Computed values

When GaN (wurtzite), In content 33.3% of cation sites ((0001) film at -1% biaxial strain, one quasi-random Ga32In16N48 cell) is calculated with r2SCAN+rVV10 (remark: not checked against measurements), the longitudinal sound speed along c at open circuit is 7.33 km/s.

We ran PBE0-D3(BJ)/SMD//B3LYP-D4 on Si(OH)F-Si bond cleavage on model Si(100) (edge of a Si10 cage, H caps, etching species: HF, solvent: water) (3 further explicit waters, etchant at 1 mol/L, associative path) (remark: this method missed its lab check) and found that its Gibbs energy of the reactant complex relative to the separated reactants (25 °C) is 11.0 kJ/mol, its Gibbs energy of the first transition state relative to the separated reactants (Si-F forms and 2 H transfers, 25 °C) is 42.9 kJ/mol, its Gibbs energy of the first intermediate relative to the separated reactants (adduct, 25 °C) is 28.6 kJ/mol, its Gibbs energy of the second transition state relative to the separated reactants (Si-Si breaks, 25 °C) is 57.2 kJ/mol, its Gibbs energy of the second intermediate relative to the separated reactants (with the bond broken and a new group on the center, 25 °C) is 44.5 kJ/mol and its Gibbs energy of the product complex relative to the separated reactants (25 °C) is -62.7 kJ/mol.

When Gd(Hf) substitutional point defect at the 180° domain wall with (110) wall plane in FE orthorhombic Pca2_1 Hf0.5Zr0.5O2 (with the tetragonal pattern reversed and the polar layers in register, cations ordered in planes that alternate along c, charge -1, defect at (0.5, 0.5, 0) of the non-polar parent's cell, one defect per 74 Å² of wall) is calculated with r2SCAN+rVV10 (remark: not checked against measurements; uncorrected for its images' field, which can attract the wall), the binding energy to the wall (positive if they attract) is 0.169 eV and the size of its energy difference between the two domains is 0.000 eV.

When ABC-type thermal Ru ALD on Ru(0001) with RuCp2 (A), O2 (B) and CH3OH (C) (doses: 10 Pa for 2 s then 100 Pa for 10 s then 100 Pa for 10 s, with 5 s purges) is calculated with a mean-field microkinetic model on optB88-vdW//rev-vdW-DF2 (worse than guessing on published processes) (remark: this model missed its lab check; the model has no sink for the precursor's carbon, so any that stays limits growth; no sign that the precursor is stable), the highest temperature of the ALD window (scanned from 50 to 400 °C) is 400 °C.

We ran DFT-LDA on polar orthorhombic (Pca21) ZrO2 with Ge on 3.12% of the cation sites and Ti on 3.12% of the cation sites (stress-free, one quasi-random Zr30GeTiO64 cell) (remark: not checked against measurements) and found that its Hill bulk modulus is 207 GPa and its Hill shear modulus is 103 GPa.

When bis(ethylcyclopentadienyl)ruthenium adsorbed on a full inhibitor layer of (dimethylamino)trimethylsilane (bound by SiMe3(NMe2) → SiC5H14N* + ½ H2; 2.0 per nm²), less one molecule per cell, on W (110), bare (1.48 nm² cell, gas at 10 Pa) is calculated with transition-state theory on optB88-vdW//r2SCAN+rVV10 (remark: not checked against measurements; with estimated vibrations), the log10 of the equilibrium fractional coverage by the intact molecule, ignoring reactions (250 °C) is -0.2.

We ran PBEsol on HSE06 geometries on interstitial O in HfZrO4 [Pc] (polar orthorhombic phase, Hf and Zr in alternate (001) planes, charge +1, spin 1/2, about C1 symmetry, nucleus: O with 1 O at 1.31 Å, 1 Hf at 2.14 Å and 1 Zr at 2.21 Å, part of the defect and with the most spin) (remark: this charge is never the stable one) and found that its isotropic ¹⁷O hyperfine coupling a is -18.4 MHz, its axial ¹⁷O hyperfine coupling b (A∥ = a + 2b) is -70.0 MHz and its net spin on the atom (in its Voronoi cell) is 0.396 electrons.

We ran HSE06 hybrid DFT on Cl on O's site next to F on O's site in monoclinic ZrO2 [P21/c] (in its lowest form at each charge) (remark: the supercell may bias an open shell's anisotropy; its two charges lie on unlike sites or axes; not checked against measurements) and found that its transition level above the valence band top at a hydrostatic volume change of -1.5% (+2/+1) is 4.735 eV, its transition level above the valence band top at a hydrostatic volume change of +1.5% (+2/+1) is 4.711 eV, its transition level above the valence band top at -2% biaxial strain in the (001) plane (+2/+1) is 4.766 eV, its transition level above the valence band top at +2% biaxial strain in the (001) plane (+2/+1) is 4.713 eV, its transition level above the valence band top at -1% strain under uniaxial stress along [100] (+2/+1) is 4.753 eV and its transition level above the valence band top at +1% strain under uniaxial stress along [100] (+2/+1) is 4.675 eV.

When Mo self-diffusion along the coincidence interface of Mo(110) with Ta-terminated WC-type TaN(0001) (matched at 15:14 surface cells, rotated by 0.4°, TaN strained by 1.4% and -0.7%) is calculated with r2SCAN meta-GGA (remark: this method missed its lab check; an idealized interface; metastable, as the host can rebuild around the defect), the migration barrier of the Mo self-interstitial (along [-111]) is 0.85 eV and the migration barrier of the Mo self-interstitial (along [1-12]) is 0.42 eV.

We ran ωB97X-D3(BJ) on the transition state (TS) of CH3CH2SH(g) + SiH(NH2)3(g) → H2(g) + Si(NH2)3(SCH2CH3)(g) (singlet path; second reactant: a molecular model of a hydride on nitride; surface modeled: silicon nitride) and found that its Si-S distance (forming bond) is 2.53 Å and its Si-S Mayer bond order (forming bond) is 0.59.

We ran r2SCAN meta-GGA on Ge on Ga's site next to interstitial N in wurtzite GaN [P63mc] (charge 0, atom: N with 1 Ge at 1.90 Å and 3 Ga at 1.98 to 1.99 Å, 1.9 Å from the defect) and found that its Bader charge of N (ground state) is -1.60 e and its change in the Bader charge of N (from the perfect crystal) is 0.01 e.

When an As vacancy (VAs) in GaAs (gallium arsenide) (charge +1, atom: As with 4 Ga at 2.40 to 2.49 Å, 4.0 Å from the defect) is calculated with PBEsol ΔSCF on r2SCAN geometries (remark: such values missed their lab check; one k-point can split like atoms by about 0.3 eV), the core-level As 3d binding-energy shift (relative to the perfect crystal) is 0.32 eV.

When a C atom (in C8H10O2Ru; bonded to 3 C and Ru; one of 2 alike) of the adsorbed product of the step Ru(dmbd)(CO)3 → Ru(dmbd)(CO)2* + CO* (dmbd = 2,3-dimethylbutadiene) on bare (110)-oriented tantalum surface (coverage 0.81 per nm²) is calculated with r2SCAN+rVV10 (remark: the product may have lower forms), the shortest bond length C-C is 1.43 Å, the longest bond length C-C is 1.50 Å, the bond length C-Ru is 2.18 Å and the height above the adsorbate-free surface's top heavy atom is 4.2 Å.

When AlN (wurtzite), Sc content 27.1% of cation sites (stress-free, one quasi-random Al35Sc13N48 cell) is calculated with r2SCAN+rVV10, the lattice constant a is 3.229 Å and the lattice constant c is 5.007 Å.

When P/CoAl(110) adlayer system with atomic P on the mixed Al/Co termination (0.91 nm² cell) is calculated with rev-vdW-DF2, the work function (13.2 per nm²) is 5.24 eV, the mean Bader charge per adsorbate (13.2 per nm²) is -0.30 e, the work function (15.4 per nm²) is 5.05 eV, the mean Bader charge per adsorbate (15.4 per nm²) is -0.23 e, the work function (17.6 per nm²) is 5.14 eV and the mean Bader charge per adsorbate (17.6 per nm²) is -0.20 e.

When a Ru atom occupying a Mo lattice site (RuMo) in 3R-molybdenum disulfide is calculated with G0W0@r2SCAN + r2SCAN+rVV10 relaxation energies (remark: less sure for a partly filled d or f shell; a lower state may be missing; not converged with the cell's size; not checked against measurements), the transition level above valence band (0/-1) is 1.19 eV.

When a (001) superlattice of perovskite SrTiO3 and BaZrO3 (3 and 1 cation planes in turn, stress-free, space group Pc, pseudocubic axes a ≤ b) is calculated with DFT (PBEsol) (remark: not checked against measurements; omits the quantum motion that keeps real SrTiO3 non-polar), the mean polar displacement of Ti along a is 0.116 Å, the mean polar displacement of Ti along b is 0.116 Å and the mean polar displacement of Ti along c is 0.044 Å.

When B20 RhGe [P213] (r2SCAN structure) is calculated with LAK, the ballistic conductance per area (across the (001) plane) is 0.123 ×10¹⁵ S/m², the ballistic conductance per area (across the (110) plane) is 0.119 ×10¹⁵ S/m² and the ballistic conductance per area (across the (111) plane) is 0.120 ×10¹⁵ S/m².

We ran a collision-limit estimate on r2SCAN-D4//PBE0-D3(BJ) on the gas-phase reaction InBr3 → InBr2 + Br (remark: not checked against measurements) and found that its log10 of an upper bound on the high-pressure rate constant in s⁻¹ (200 °C) is -16.0, its log10 of an upper bound on the high-pressure rate constant in s⁻¹ (300 °C) is -10.2 and its log10 of an upper bound on the high-pressure rate constant in s⁻¹ (400 °C) is -6.1.

We ran r2SCAN meta-GGA on an O atom (neighbours Zn at 1.91 Å (which has 3 O), Zn at 1.99 Å (4 O), Zn at 2.14 Å (4 O), In at 2.32 Å (6 O); 2.78 Å from the defect) at an O vacancy (charge +1; the missing O was bonded to 1 In and 2 Zn; nearest metals Zn at 1.9 Å, Zn at 1.9 Å, In at 2.3 Å, Zn at 2.8 Å and Zn at 3.1 Å) in amorphous mixed oxide of indium, gallium and zinc in the atomic proportions 5:1:6 (remark: not checked against measurements; a learned potential made the glass; it may ionize in a larger cell; this form is never the stable one in HSE06) and found that its isotropic ¹⁷O hyperfine coupling is -41.7 MHz, its principal ¹⁷O hyperfine value (smallest in size) is -32.7 MHz, its principal ¹⁷O hyperfine value (middle in size) is -32.8 MHz and its principal ¹⁷O hyperfine value (largest in size) is -59.4 MHz.

When an isolated neutral Sr–Xe atom pair (lowest electronic state found, relative to the separate atoms) is calculated with scalar-relativistic Hartree-Fock (remark: not checked against measurements), the interaction energy (0.35 Å apart) is 8103.7 eV, the interaction energy (0.4 Å apart) is 5563.5 eV, the interaction energy (0.45 Å apart) is 3976.1 eV, the interaction energy (0.5 Å apart) is 2953.2 eV, the interaction energy (0.6 Å apart) is 1731.0 eV and the interaction energy (0.7 Å apart) is 1036.7 eV.

We ran r2SCAN meta-GGA on orthorhombic Pca2_1 Hf0.5Zr0.5O2:Y (6.25% of cation sites) with compensating vacancies on 1.56% and additional uncompensated vacancies on 3.12% of the O sites (stress-free, one quasi-random Hf15Zr15Y2O61 cell, uniform polarization reversal with oxygen crossing the cation planes, through Pbcm) (remark: the same calculation in r2SCAN+rVV10 missed its lab check; real films switch at far lower fields) and found that its intrinsic coercive field from the path's steepest slope (forward) is 16.6 MV/cm and its intrinsic coercive field from the path's steepest slope (backward) is 15.3 MV/cm.

When the gas-phase dissociation SiCl3(OPh)⁻ → SiCl3⁻ + OPh is calculated with ωB97M-V//ωB97X-D3(BJ) (remark: not checked against measurements), the dissociation energy at 0 K is 1.70 eV.

When SiH3Br adsorbed on the (10-12) facet of TaSi2 with Si as the terminating layer is calculated with detailed balance with unit sticking on r2SCAN+rVV10//rev-vdW-DF2 (remark: the same calculation in rev-vdW-DF2 missed its lab check on binding energies), the log10 of the desorption rate constant in s⁻¹ (200 °C) is 12.1, the log10 of the desorption rate constant in s⁻¹ (300 °C) is 12.5 and the log10 of the desorption rate constant in s⁻¹ (400 °C) is 12.8.